Calculations on trigonal MoPt₂Au₂ (No. 164) with hybrid DFT (HSE06) yield a wavenumber of the lowest-lying optical phonon at the Brillouin zone centre (negative if imaginary) of 31.88 1/cm.